DFT results

The (100) surface of Ag₂NiSn in P4/nmm, no. 129 (8.4 Å film) was studied in r2SCAN, where its mean distance to the nearest neighbour equals 2.645 Å, its distance between the film's outermost nuclei equals 6.841 Å and its shortest distance between two atoms equals 2.514 Å.
Within PBE, the (111) surface of Al₃Ag in Pm3̄m, no. 221 (18.8 Å film) is found to have a mean distance to the nearest neighbour of 2.874 Å, a distance between the film's outermost nuclei of 16.91 Å and a shortest distance between two atoms of 2.861 Å.
Within PBEsol, the (11-20) surface of AuNiPdSn in P3m1 (8.0 Å film) is found to have a mean distance to the nearest neighbour of 2.503 Å, a distance between the film's outermost nuclei of 6.374 Å and a shortest distance between two atoms of 2.471 Å.
Within rev-vdW-DF2, a film with its surfaces parallel to the (112̄0) planes of GeTe (about 8 Å thick, with Pb for the outermost Ge) is found to have a mean distance to the nearest neighbour of 2.948 Å, a height between the outermost atoms of 6.887 Å and a distance from a replaced site to the nearest atom of the rest of the film of 3.014 Å.
A 2D slab of Ta₃Te₅S was studied in PBEsol, where its mean distance to the nearest neighbour equals 2.628 Å, its height between the outermost atoms equals 3.724 Å, its lattice constant a equals 6.170 Å, its mean distance from S to its 3 nearest neighbours equals 2.440 Å and its mean distance from Te to its 3 nearest neighbours equals 2.784 Å.
Within PBEsol, the (0001) surface of TaGe₂ in P6₂22, no. 180 (9.0 Å film) is found to have a mean distance to the nearest neighbour of 2.608 Å, a distance between the film's outermost nuclei of 7.098 Å and a shortest distance between two atoms of 2.558 Å.
Within PBEsol, the (101̄0) surface of wurtzite GaSb (3.7 Å film) is found to have a mean distance to the nearest neighbour of 2.618 Å, a distance between the film's outermost nuclei of 2.036 Å and a shortest distance between two atoms of 2.618 Å.
Within PBE, the (100) surface of Co₃NiSi₄ in P2₁, no. 4 (8.9 Å film) is found to have a mean distance to the nearest neighbour of 2.265 Å, a distance between the film's outermost nuclei of 8.438 Å and a shortest distance between two atoms of 2.202 Å.
Within PBE+D3(BJ), a 2D slab of Sb₂STe₂ in R3m, no. 160 (2 layers) is found to have a mean distance to the nearest neighbour of 2.899 Å, a height between the outermost atoms of 16.84 Å and a mean spacing of the layers of 9.699 Å.
A 2D slab of 2H-TaS₂ (4 layers) was studied in r2SCAN+D3(BJ), where its mean distance to the nearest neighbour equals 2.466 Å, its height between the outermost atoms equals 21.27 Å and its mean spacing of the layers equals 6.055 Å.
Within PBEsol, the (010) surface of TiNbSi4 in Amm2 (5.3 Å film) is found to have a mean distance to the nearest neighbour of 2.484 Å, a distance between the film's outermost nuclei of 3.791 Å and a shortest distance between two atoms of 2.389 Å.
Within PBE, the (110) surface of galena (PbS) in Fm-3m (4.2 Å film) is found to have a mean distance to the nearest neighbour of 2.728 Å, a distance between the film's outermost nuclei of 2.011 Å and a shortest distance between two atoms of 2.728 Å.
The (112̄0) surface of CoCu in P6̄m2, no. 187 (5.0 Å film) was studied in PBE, where its mean distance to the nearest neighbour equals 2.392 Å, its distance between the film's outermost nuclei equals 3.713 Å and its shortest distance between two atoms equals 2.340 Å.
A 2D slab of Zr₂SSe₂Te in Pm, no. 6 (1 layer) was studied in PBE+D3(BJ), where its mean distance to the nearest neighbour equals 2.649 Å, its height between the outermost atoms equals 3.515 Å, its lattice constant a equals 3.745 Å and its lattice constant b equals 6.502 Å.
A 2D slab of InS in P6₃/mmc, no. 194 (1 layer) was studied in r2SCAN+D3(BJ), where its mean distance to the nearest neighbour equals 2.522 Å, its height between the outermost atoms equals 5.147 Å and its lattice constant a equals 3.862 Å.
The (112̄0) surface of Li₂AlGa₂As in P3m1, no. 156 (6.4 Å film) was studied in PBEsol, where its mean distance to the nearest neighbour equals 2.644 Å, its distance between the film's outermost nuclei equals 4.972 Å and its shortest distance between two atoms equals 2.558 Å.